compound, case, functional, remark, ⁴⁷Ti isotropic hyperfine coupling constant [MHz], "axial component of the ⁴⁷Ti hyperfine tensor, (A∥ − a_iso)/2 [MHz]"
anatase TiO2, "point defect Co_Ti, charge 0, spin 1/2, about C2v symmetry, nucleus: Ti with 6 O at 1.92 to 2.00 Å, 3.03 Å from the atom with the most spin, mean of 2 alike", r2SCAN on HSE06 geometries, "hardly checked against measurements for such a metal; a lower, rearranged state exists; in a test radical the isotropic part was over 25% off the all-electron value", -3.27, -0.33